Calculated properties

crystal & space group & case & functional & substitution energy E$_{sub}$ [eV] \\
\hline
Si2CGe & P-4m2 & As substituting for Ge, 1 in 8 & PBEsol & 0.07 \\